First-principles data

Task: estimate the MACE-MPA-0 (machine-learned potential) result for AuTiHf (P4/nmm, no. 129).
Answer: bulk modulus 138 GPa

Task: estimate the PBEsol+DMFT result for ilmenite TiNiO3 (R-3, no. 148) (remark: not the ground state).
Answer: calculated band gap 3.40 eV

Q: What does r²SCAN give for Zn2La7Ca (Amm2, no. 38)?
A: The density is 5.656 g/cm³, the mean distance to the nearest neighbour is 3.400 Å, the lattice constant a is 5.388 Å, the lattice constant b is 5.397 Å, the lattice constant c is 23.09 Å and the mean distance from Ca to its 12 nearest neighbours is 3.823 Å.

Q: What does MACE-MPA-0+D3(BJ) (machine-learned potential) give for ordered ZnGePSb0.5As0.5 (P1, no. 1)?
A: The volume is 22.3 Å³/atom.

Task: estimate the HSE06 result for Ir3Rh3V2 (P-6m2, no. 187).
Answer: density of states within about 0.2 eV of the Fermi level 0.370 states/eV per atom

Task: estimate the optB88-vdW result for CdLi2GeS2Se2 (C2, no. 5).
Answer: formation energy -0.91 eV/atom

Task: estimate the evGW0@r2SCAN result for GeSi2 (P-3m1, no. 164) (under biaxial strain of -1.5% in the (0001) plane).
Answer: calculated band gap 0.96 eV

Q: What does HSE06 give for ordered La3Sn0.5Si0.5C (Fm-3m, no. 225)?
A: The volume is 27.7 Å³/atom.

Task: estimate the rSCAN result for PbCu2BeTe4 (I-4, no. 82) (remark: doubtful: it includes the strain energy of another functional's geometry).
Answer: formation energy -0.20 eV/atom

Q: What does PET-MAD-S 1.6 (machine-learned potential) give for LaYCu2Si2 (P-3m1)?
A: The bulk modulus is 82 GPa.

Task: estimate the HSE06+D3 result for AgNCO (Cmcm, no. 63) (remark: doubtful: it relaxed to a cell whose proportions differ from the given one's by over 8%; without LO-TO splitting).
Answer: highest zone-center phonon 2290 cm-1

Q: What does BLYP give for Sc2CaO4 (Fd-3m, no. 227)?
A: The formation energy is -3.74 eV/atom.